## neutral Rh atom interacting with a neutral Bi atom in vacuum, most stable electronic state found, E = 0 for the dissociated atoms
scalar-relativistic ωB97M-V results
remark: not checked against measurements
pair interaction energy at an interatomic distance of 0.9 Å: 500.0 eV
pair interaction energy at an interatomic distance of 1 Å: 318.6 eV
pair interaction energy at an interatomic distance of 1.1 Å: 206.7 eV

## neutral Mo atom interacting with a neutral Hg atom in vacuum, most stable electronic state found, E = 0 for the dissociated atoms
scalar-relativistic ωB97M-V results
remark: not checked against measurements
pair interaction energy at an interatomic distance of 0.9 Å: 439.6 eV
pair interaction energy at an interatomic distance of 1 Å: 273.2 eV
pair interaction energy at an interatomic distance of 1.1 Å: 174.2 eV
pair interaction energy at an interatomic distance of 1.2 Å: 113.7 eV
pair interaction energy at an interatomic distance of 1.3 Å: 75.75 eV
pair interaction energy at an interatomic distance of 1.4 Å: 51.53 eV